DFT results

formula  space group  case  theory  remark  result  experiment
SrHfP2O8  P-3, trigonal  -  vdW-DF3-opt1  doubtful: this method may have relaxed the cell to another structure than the given one  average volume per atom 13.3 Å³ per atom  -
full-Heusler VRu2Si  -  -  PBEsol  not the ground state  electronic density of states near the Fermi level (within about 0.2 eV) 0.842 states/eV per atom; average Fermi velocity 2.019 10⁵ m/s; spin polarization near E_F 70.26 %; highest spin moment of any atom 0.793 μ_B  -
Ta2FeCoPd4  Cmmm  -  PET-OMat-S (machine-learned potential)  -  VRH shear modulus G 94.13 GPa; Young's modulus E in the Hill approximation 238.1 GPa; VRH Poisson's ratio 0.265; longitudinal wave velocity of the polycrystalline aggregate 4.792 km/s; shear sound speed (polycrystalline) 2.710 km/s; Θ_D (elastic) 367.0 K  -
calcium niobium oxide (Ca2Nb2O7)  Cmc21, orthorhombic  constrained to the Sr2Nb2O7 lattice  HSE06  -  calculated VBM–CBM gap 4.41 eV  unstrained Ca2Nb2O7 (phase not stated): band gap 4.3 eV (powder)
sodium copper carbide (NaCuC2)  P4/mmm, tetragonal  +2% (110) biaxial strain  r2SCANh  -  calculated VBM–CBM gap 1.84 eV  -
BaSr2HfSn2O9  P3m1, trigonal  -  LDA  -  calculated minimum direct band gap 3.030 eV  -
chalcopyrite CuGaSe2  I-42d, tetragonal  -  r2SCAN  -  calculated VBM–CBM gap 0.57 eV  band gap 1.68 eV (chalcopyrite, 300 K)
potassium silver zinc oxide (KAgZn3O4)  Cm, monoclinic  -  HSE06  -  calculated VBM–CBM gap 1.74 eV  -